Simulation summary

We ran PBE on IrCo₂ (space group C2/c) and found that its min. internuclear distance is 2.562 Å.
When ZnGeN₂ (space group P2₁/c) is calculated with PBEsol, the min. internuclear distance is 1.851 Å.
We ran PBE on β-Y₂Si₂O₇ (space group C2/m) and found that its min. internuclear distance is 1.640 Å.
We ran PBEsol on Al2B3N5 (space group C2) and found that its min. internuclear distance is 1.579 Å.
We ran PBE on Co₆Pd (space group C2/m) and found that its min. internuclear distance is 2.457 Å.
We ran PBE on TaNbAsP (space group Pc) and found that its min. internuclear distance is 2.552 Å.
We ran PBE on TaNbO₅ (space group P2₁/m) and found that its min. internuclear distance is 1.789 Å.
When HfTiO₄ (space group P2₁/c) is calculated with PBE, the min. internuclear distance is 1.957 Å.
We ran LDA on Li₂HfO₃ (space group C2/m) and found that its min. internuclear distance is 1.882 Å.
When CoPt (space group P2/m) is calculated with PBEsol, the min. internuclear distance is 2.557 Å.
We ran PBEsol on HfTiGa₂As₂ (space group C2) and found that its min. internuclear distance is 2.663 Å.
When TaNbP4 (space group Cm) is calculated with PBEsol, the min. internuclear distance is 2.202 Å.